{"formula": "hexagonal La₂O₃", "case": "Co(La), charge -2, spin 1, about C1 symmetry, nucleus: Co with 3 O at 1.91 to 2.29 Å and 2 La at 3.08 to 3.10 Å, part of the defect and with the most spin", "xc": "HSE06 hybrid DFT", "remark": "transition-metal guests' couplings missed their lab check; the orbital term is left out, and may be large", "principal component of A(⁵⁹Co) with the smallest absolute value [MHz]": -96.5, "cobalt-59 hyperfine coupling tensor eigenvalue with the second-largest absolute value [MHz]": -132, "largest-magnitude principal value of the ⁵⁹Co hyperfine tensor [MHz]": -216, "core-polarization contribution to the isotropic hyperfine coupling of ⁵⁹Co [MHz]": -252}